Q: What does PBEsol on HSE06 geometries give for a Sn-on-Hf substitution paired with a Sr-on-Hf substitution in baddeleyite-type HfO2 (charge -1, spin 1/2, about C1 symmetry, nucleus: Sn with 6 O at 1.99 to 2.14 Å, part of the defect, 2.78 Å from the atom with the most spin) (remark: this charge is never the stable one)?
A: The Voronoi spin population of the atom is -0.004 electrons.

Q: What does DD-PBE0 on HSE06 geometries give for Fe on Si's site in 3C-SiC in F-43m (3C polytype, charge 0, spin 2, about C3v symmetry, nucleus: Si with 4 C at 1.88 to 1.90 Å, 3.09 Å from the atom with the most spin, mean of 3 alike) (remark: may be spin-contaminated)?
A: The Voronoi spin population of the atom is 0.015 electrons.